[r2SCAN + transition-state theory with a kT/h prefactor] unsaturated bond on a Ge atom bonded to three other Ge atoms, close to the interface of SiO₂ on Ge(001), 0.7 Å into the Ge from interface 1, total charge +1, reaction: Ge-H + H on an anion → bare Ge + H2 (remark: one path at one site in one model; not checked against measurements): log10 of the ZPE-corrected reverse rate constant in s⁻¹ at 125 °C = 9.8, log10 of the ZPE-corrected reverse rate constant in s⁻¹ at 400 °C = 11.3
[r2SCAN+rVV10 + transition-state theory with a kT/h prefactor] Si dangling bond (backed by one Ge, one O and one Si) near the interface of HfO₂/SiO₂ on Si₀.₇₅Ge₀.₂₅(001) strained to Si, 0.6 Å into the Si0.75Ge0.25 from interface 1, the upper (001) face of Si0.75Ge0.25 against SiO2, total charge 0, reaction: Si-H + H2O → Si-OH + H2 (remark: one path at one site in one model; the products have a lower arrangement; not checked against measurements): log10 of the ZPE-corrected reverse rate constant in s⁻¹ at 125 °C = -7.5, log10 of the ZPE-corrected reverse rate constant in s⁻¹ at 400 °C = 1.1
[HISS + transition-state theory with a kT/h prefactor] unsaturated bond on a Si atom bonded to three other Si atoms, close to the interface of HfO₂ on Si(001), 0.6 Å into the Si from interface 1, the upper (001) face of Si against HfO2, total charge +1, reaction: among the atoms of Si-H + H on an anion, a step that breaks Si-H and O-H and forms Si-H and O-H (remark: one path at one site in one model; a more direct path may be much lower; the end differs between HSE06 and r2SCAN; the same calculation in HSE06 missed its lab check): log10 of the ZPE-corrected reverse rate constant in s⁻¹ at 125 °C = -6.4, log10 of the ZPE-corrected reverse rate constant in s⁻¹ at 400 °C = 1.7
[HSE06 + transition-state theory with a kT/h prefactor] oxygen vacancy near the a-HfO₂/a-SiO₂ interface (model 2), 1.2 Å into the amorphous SiO2 from interface 1, total charge 0, reaction: Si-Si + a free H atom → Si• + H-Si, or a bridge of H (remark: one path at one site in one model; not checked against measurements): log10 of the ZPE-corrected reverse rate constant in s⁻¹ at 125 °C = 6.8, log10 of the ZPE-corrected reverse rate constant in s⁻¹ at 400 °C = 9.5
[HISS + transition-state theory with a kT/h prefactor] a Si dangling bond (backed by two Si and one O) near the interface of HfO2/SiO2 on Si(001), 0.5 Å into the Si from interface 4, the lower (001) face of Si against SiO2, total charge +1, reaction: Si-H + H on an anion → bare Si + H2 (remark: one path at one site in one model; the same calculation in HSE06 missed its lab check): log10 of the ZPE-corrected reverse rate constant in s⁻¹ at 125 °C = 4.9, log10 of the ZPE-corrected reverse rate constant in s⁻¹ at 400 °C = 8.4
[HSE06 + transition-state theory with a kT/h prefactor] O vacancy in the vicinity of the a-Al₂O₃/a-HfO₂ interface, 5.5 Å into the amorphous HfO2 from interface 1, total charge +2, reaction: H in the O vacancy + H on a nearby anion → the vacancy + H2 (remark: one path at one site in one model; not checked against measurements): log10 of the ZPE-corrected reverse rate constant in s⁻¹ at 125 °C = 10.2, log10 of the ZPE-corrected reverse rate constant in s⁻¹ at 400 °C = 11.6
[RPBE + transition-state theory with a kT/h prefactor] dangling bond on an N atom bonded to two Si, near Si₃N₄/polar-Al₀.₂₅Ga₀.₇₅N interfaces, 3.3 Å into the amorphous Si3N4 from interface 2, the N face, (000-1), of Al0.25Ga0.75N against Si3N4, total charge 0, reaction: N• + H2 → N-H + H (remark: one path at one site in one model; the released atom ends up bonded, not free; more than one step, with one saddle converged; not checked against measurements): log10 of the ZPE-corrected reverse rate constant in s⁻¹ at 125 °C = -0.4, log10 of the ZPE-corrected reverse rate constant in s⁻¹ at 400 °C = 5.3
[r2SCAN + transition-state theory with a kT/h prefactor] a C dangling bond (backed by three C, a C on a Si site of the top layer) near the interface of SiO2 on the polar faces of 4H-SiC (model 4), 0.9 Å into the 4H-SiC from interface 1, the Si face, (0001), of 4H-SiC against SiO2, total charge +1, reaction: C-H + H in a bond of the channel → bare C + H2 (remark: one path at one site in one model; the bonds that change differ from those named; the same calculation in HSE06 missed its lab check): log10 of the ZPE-corrected reverse rate constant in s⁻¹ at 125 °C = -0.4, log10 of the ZPE-corrected reverse rate constant in s⁻¹ at 400 °C = 5.3
[r2SCAN + transition-state theory with a kT/h prefactor] O vacancy in the vicinity of the a-InGaZn₄O₇/a-Al₂O₃ interface, 1.9 Å into the amorphous Al2O3 from interface 1, total charge +2, reaction: H in the O vacancy + H on a nearby anion → the vacancy + H2 (remark: one path at one site in one model; not checked against measurements): log10 of the ZPE-corrected reverse rate constant in s⁻¹ at 125 °C = 7.6, log10 of the ZPE-corrected reverse rate constant in s⁻¹ at 400 °C = 10.0
[r2SCAN + transition-state theory with a kT/h prefactor] a regular In-O bond near the interface of amorphous Al2O3 on amorphous InGaZnO4, 3.3 Å into the amorphous InGaZnO4 from interface 2, total charge 0, reaction: In-O + H2 → In-H + H-O (remark: one path at one site in one model; may include a change elsewhere in the stack; the products have a lower arrangement; not checked against measurements): log10 of the ZPE-corrected reverse rate constant in s⁻¹ at 125 °C = 10.6, log10 of the ZPE-corrected reverse rate constant in s⁻¹ at 400 °C = 11.8
[r2SCAN + transition-state theory with a kT/h prefactor] interface between SiO₂ and Si(110), Si dangling bond (backed by three Si, a centre of the Pb family) near the interface, 0.9 Å into the Si from interface 1, total charge 0, reaction: Si• + NH3 → Si-NH2 + H (remark: one path at one site in one model; the released atom ends up bonded, not free; an end point may not be fully relaxed; more than one step, with one saddle converged; not checked against measurements): log10 of the ZPE-corrected reverse rate constant in s⁻¹ at 125 °C = 6.8, log10 of the ZPE-corrected reverse rate constant in s⁻¹ at 400 °C = 9.5
[HISS + transition-state theory with a kT/h prefactor] a regular O atom near the interface of amorphous HfO2 on amorphous InGaZn4O7, 6.6 Å into the amorphous InGaZn4O7 from interface 2, total charge +1, reaction: O-H → H on another O, sought towards the channel's middle (remark: one path at one site in one model; not checked against measurements): log10 of the ZPE-corrected reverse rate constant in s⁻¹ at 125 °C = 8.6, log10 of the ZPE-corrected reverse rate constant in s⁻¹ at 400 °C = 10.6